Computed values

formula  case  theory  remark  result
isolated neutral O–Cl atom pair  lowest unrestricted SCF solution located  scalar-relativistic r²SCAN  -  net number of unpaired spins (0.1 Å apart) 1; net number of unpaired spins (0.125 Å apart) 1; net number of unpaired spins (0.15 Å apart) 1; net number of unpaired spins (0.2 Å apart) 1; net number of unpaired spins (0.25 Å apart) 1; net number of unpaired spins (0.3 Å apart) 1
an isolated pair of neutral V and Ge atoms  lowest electronic state found, spin-unrestricted  scalar-relativistic r²SCAN  -  net number of unpaired spins (1.2 Å apart) 3; net number of unpaired spins (1.3 Å apart) 3; net number of unpaired spins (1.4 Å apart) 3; net number of unpaired spins (1.5 Å apart) 3; net number of unpaired spins (1.6 Å apart) 3
an isolated pair of neutral V and Kr atoms  lowest electronic state found, spin-unrestricted  scalar-relativistic r²SCAN  -  net number of unpaired spins (1.2 Å apart) 3; net number of unpaired spins (1.3 Å apart) 3; net number of unpaired spins (1.4 Å apart) 5; net number of unpaired spins (1.5 Å apart) 5; net number of unpaired spins (1.6 Å apart) 5; net number of unpaired spins (1.8 Å apart) 5
an isolated pair of neutral Sc and Ga atoms  lowest electronic state found, spin-unrestricted  scalar-relativistic Hartree-Fock  unlike r2SCAN's  net number of unpaired spins (1.8 Å apart) 4; net number of unpaired spins (2.4 Å apart) 4
isolated neutral K–Sn atom pair  lowest unrestricted SCF solution located  scalar-relativistic CCSD(T)  unlike r2SCAN's  net number of unpaired spins (0.9 Å apart) 1
isolated neutral Fe–W atom pair  lowest unrestricted SCF solution located  scalar-relativistic r²SCAN  -  net number of unpaired spins (1.4 Å apart) 2; net number of unpaired spins (1.5 Å apart) 2; net number of unpaired spins (1.6 Å apart) 2
isolated neutral Be–Al atom pair  lowest unrestricted SCF solution located  scalar-relativistic r²SCAN  -  net number of unpaired spins (1.2 Å apart) 3; net number of unpaired spins (1.3 Å apart) 3; net number of unpaired spins (1.4 Å apart) 3; net number of unpaired spins (1.5 Å apart) 3; net number of unpaired spins (1.6 Å apart) 3; net number of unpaired spins (1.8 Å apart) 3
isolated neutral Br–Ba atom pair  lowest unrestricted SCF solution located  scalar-relativistic MP2  less sure, as one determinant describes the pair poorly; unlike r2SCAN's  net number of unpaired spins (1.4 Å apart) 1
isolated neutral H–Se atom pair  lowest unrestricted SCF solution located  scalar-relativistic r²SCAN  -  net number of unpaired spins (1.2 Å apart) 1
isolated neutral Na–Ga atom pair  lowest unrestricted SCF solution located  scalar-relativistic r²SCAN  -  net number of unpaired spins (1 Å apart) 2; net number of unpaired spins (1.1 Å apart) 2; net number of unpaired spins (1.2 Å apart) 2; net number of unpaired spins (1.3 Å apart) 2; net number of unpaired spins (1.4 Å apart) 2; net number of unpaired spins (1.5 Å apart) 2
isolated neutral La–Tl atom pair  lowest unrestricted SCF solution located  scalar-relativistic r²SCAN  -  net number of unpaired spins (0.9 Å apart) 4; net number of unpaired spins (1.1 Å apart) 0.00; net number of unpaired spins (1.2 Å apart) 0.00; net number of unpaired spins (1.3 Å apart) 0.00; net number of unpaired spins (1.4 Å apart) 0.00; net number of unpaired spins (1.5 Å apart) 0.00
isolated neutral Na–Mn atom pair  lowest unrestricted SCF solution located  scalar-relativistic MP2  less sure, as one determinant describes the pair poorly; unlike r2SCAN's  net number of unpaired spins (1.8 Å apart) 6
isolated neutral Co–Os atom pair  lowest unrestricted SCF solution located  scalar-relativistic MP2  less sure, as one determinant describes the pair poorly; unlike r2SCAN's  net number of unpaired spins (1.6 Å apart) 1
isolated neutral Kr–Hg atom pair  lowest unrestricted SCF solution located  scalar-relativistic MP2  unlike r2SCAN's  net number of unpaired spins (0.6 Å apart) 0.00; net number of unpaired spins (0.7 Å apart) 0.00
isolated neutral Ta–Re atom pair  lowest unrestricted SCF solution located  scalar-relativistic r²SCAN  spin-contaminated, so the true ground state's may differ  net number of unpaired spins (1.4 Å apart) 0.00; net number of unpaired spins (1.5 Å apart) 0.00; net number of unpaired spins (2 Å apart) 0.00
an isolated pair of neutral Ca and Kr atoms  lowest electronic state found, spin-unrestricted  scalar-relativistic Hartree-Fock  unlike r2SCAN's  net number of unpaired spins (0.4 Å apart) 2; net number of unpaired spins (0.9 Å apart) 4
isolated neutral Ne–Ag atom pair  lowest unrestricted SCF solution located  scalar-relativistic r²SCAN  -  net number of unpaired spins (0.5 Å apart) 1; net number of unpaired spins (0.6 Å apart) 1; net number of unpaired spins (0.7 Å apart) 1; net number of unpaired spins (0.8 Å apart) 1; net number of unpaired spins (0.9 Å apart) 1; net number of unpaired spins (1 Å apart) 1
isolated neutral Ge–Ru atom pair  lowest unrestricted SCF solution located  scalar-relativistic Hartree-Fock  unlike r2SCAN's  net number of unpaired spins (1.2 Å apart) 2; net number of unpaired spins (1.4 Å apart) 2
isolated neutral Na–Sb atom pair  lowest unrestricted SCF solution located  scalar-relativistic PBE0  unlike r2SCAN's  net number of unpaired spins (1.6 Å apart) 0.00
an isolated pair of neutral Ti and Zn atoms  lowest electronic state found, spin-unrestricted  scalar-relativistic Hartree-Fock  unlike r2SCAN's  net number of unpaired spins (0.2 Å apart) 4
isolated neutral Sc–La atom pair  lowest unrestricted SCF solution located  scalar-relativistic ωB97M-V  unlike r2SCAN's  net number of unpaired spins (0.45 Å apart) 2; net number of unpaired spins (1.8 Å apart) 0.00; net number of unpaired spins (2.4 Å apart) 0.00
isolated neutral Ba–Lu atom pair  lowest unrestricted SCF solution located  scalar-relativistic PBE0  unlike r2SCAN's  net number of unpaired spins (0.5 Å apart) 3; net number of unpaired spins (1.5 Å apart) 3
isolated neutral Li–Nb atom pair  lowest unrestricted SCF solution located  scalar-relativistic ωB97M-V  unlike r2SCAN's  net number of unpaired spins (0.1 Å apart) 2; net number of unpaired spins (0.125 Å apart) 2; net number of unpaired spins (0.15 Å apart) 2; net number of unpaired spins (0.2 Å apart) 2; net number of unpaired spins (0.25 Å apart) 2; net number of unpaired spins (0.45 Å apart) 0.00
isolated neutral Ne–Ru atom pair  lowest unrestricted SCF solution located  scalar-relativistic r²SCAN  -  net number of unpaired spins (0.6 Å apart) 2; net number of unpaired spins (0.7 Å apart) 2; net number of unpaired spins (0.8 Å apart) 2; net number of unpaired spins (0.9 Å apart) 2; net number of unpaired spins (1 Å apart) 2; net number of unpaired spins (1.1 Å apart) 2